Calculated properties

isolated W adatom on strained Cu(100) (in-plane ε_xx = ε_yy = −3%) / RPBE (remark: the same calculation in r2SCAN+rVV10 missed its lab check on metal adatoms; the adatom is metastable, as it's lower once it enters or rearranges the surface; functionals disagree on its spin) / energy change on adsorbing an isolated atom on the surface (negative if bound) -2.994 eV
a single Pb adatom on bare TiN(111), ending in Ti / RPBE (remark: the same calculation in r2SCAN+rVV10 missed its lab check on metal adatoms; the program warned about an electronic state; the slab's magnetism may be an artefact) / energy change on adsorbing an isolated atom on the surface (negative if bound) -3.592 eV
single N adatom on clean α-Al2O3(0001) / DFT (PBEsol) (remark: not checked against measurements) / energy change on adsorbing an isolated atom on the surface (negative if bound) -1.437 eV
single Fe atom adsorbed on Au(111) / DFT (PBEsol) (remark: the same calculation in r2SCAN+rVV10 missed its lab check on metal adatoms) / energy change on adsorbing an isolated atom on the surface (negative if bound) -3.399 eV
a single Ag adatom on Co(0001) under 1.5% of biaxial tension / RPBE (remark: the same calculation in r2SCAN+rVV10 missed its lab check on metal adatoms) / energy change on adsorbing an isolated atom on the surface (negative if bound) -1.956 eV
a single O adatom on V(110) / DFT (PBEsol) (remark: not checked against measurements) / energy change on adsorbing an isolated atom on the surface (negative if bound) -8.622 eV
single Ni atom adsorbed on Mg(0001) / DFT (PBEsol) (remark: the same calculation in r2SCAN+rVV10 missed its lab check on metal adatoms; the adatom is metastable, as it's lower once it enters or rearranges the surface) / energy change on adsorbing an isolated atom on the surface (negative if bound) -3.712 eV
a single Co adatom on two layers of pseudomorphic Nb on Ta(110) / r²SCAN+rVV10 (remark: this method missed its lab check on metal adatoms; functionals disagree on its spin; the added element's arrangement is assumed) / energy change on adsorbing an isolated atom on the surface (negative if bound) -4.094 eV
single Ag atom adsorbed on the pristine β-Si3N4(0001) surface / HSE06+D3(BJ)//r²SCAN+rVV10 (remark: the same calculation in r2SCAN+rVV10 missed its lab check on metal adatoms; it lies within the top layers, so is no ordinary adatom; the surface is metastable, as it has a lower form) / energy change on adsorbing an isolated atom on the surface (negative if bound) -2.288 eV
single In atom adsorbed on Zr(0001) / DFT (PBEsol) (remark: the same calculation in r2SCAN+rVV10 missed its lab check on metal adatoms) / energy change on adsorbing an isolated atom on the surface (negative if bound) -3.203 eV
individual Ru adatom on Ru(0001) with a 25% monolayer coverage of I / DFT (PBEsol) (remark: the same calculation in r2SCAN+rVV10 missed its lab check on metal adatoms; functionals disagree on its spin; the added element's arrangement is assumed) / energy change on adsorbing an isolated atom on the surface (negative if bound) -5.897 eV
single zirconium adatom supported on monolayer HfS2 in the 1T phase / HSE06+D3(BJ)//r²SCAN+rVV10 (remark: the same calculation in r2SCAN+rVV10 missed its lab check on metal adatoms) / energy change on adsorbing an isolated atom on the surface (negative if bound) -5.151 eV
a single Pt adatom on monolayer WS2 / r²SCAN+rVV10 (remark: this method missed its lab check on metal adatoms) / energy change on adsorbing an isolated atom on the surface (negative if bound) -2.787 eV
Mn/InAs(110) (single adatom, bare surface) / DFT (PBEsol) (remark: the same calculation in r2SCAN+rVV10 missed its lab check on metal adatoms; the adatom is metastable, as it's lower once it enters or rearranges the surface) / energy change on adsorbing an isolated atom on the surface (negative if bound) -2.659 eV
Cl monomer on monolayer MoTe2 / rev-vdW-DF2 (remark: not checked against measurements) / energy change on adsorbing an isolated atom on the surface (negative if bound) -1.491 eV
single Mn atom adsorbed on Ag(100) / r²SCAN+rVV10 (remark: this method missed its lab check on metal adatoms) / energy change on adsorbing an isolated atom on the surface (negative if bound) -2.300 eV
isolated Co adatom on monolayer-H-covered diamond(111), one H bonded to each top C atom / rev-vdW-DF2 (remark: the same calculation in r2SCAN+rVV10 missed its lab check on metal adatoms; it has partly or wholly broken a bond of the surface) / energy change on adsorbing an isolated atom on the surface (negative if bound) -0.701 eV
single Pb atom adsorbed on Ni(111) / r²SCAN+rVV10 (remark: this method missed its lab check on metal adatoms) / energy change on adsorbing an isolated atom on the surface (negative if bound) -4.134 eV
single Os atom adsorbed on Mo(110) / RPBE (remark: the same calculation in r2SCAN+rVV10 missed its lab check on metal adatoms) / energy change on adsorbing an isolated atom on the surface (negative if bound) -6.781 eV
isolated Co adatom on one Ru layer pseudomorphic with Ir(111) / r²SCAN+rVV10 (remark: this method missed its lab check on metal adatoms; the added element's arrangement is assumed) / energy change on adsorbing an isolated atom on the surface (negative if bound) -4.336 eV
a single Ru adatom on monolayer 1T-HfSe2 / rev-vdW-DF2 (remark: the same calculation in r2SCAN+rVV10 missed its lab check on metal adatoms) / energy change on adsorbing an isolated atom on the surface (negative if bound) -4.765 eV
Pd/TaC(100) (single adatom, bare surface) / r²SCAN+rVV10 (remark: this method missed its lab check on metal adatoms) / energy change on adsorbing an isolated atom on the surface (negative if bound) -3.649 eV
single W adatom on 3% biaxially tensile-strained Rh(111) / DFT (PBEsol) (remark: the same calculation in r2SCAN+rVV10 missed its lab check on metal adatoms) / energy change on adsorbing an isolated atom on the surface (negative if bound) -7.664 eV
Ta monomer on monolayer MoSe2 / DFT (PBEsol) (remark: the same calculation in r2SCAN+rVV10 missed its lab check on metal adatoms; a closer site of lower spin may have been missed; the adatom is metastable, as it's lower once it enters or rearranges the surface) / energy change on adsorbing an isolated atom on the surface (negative if bound) -2.842 eV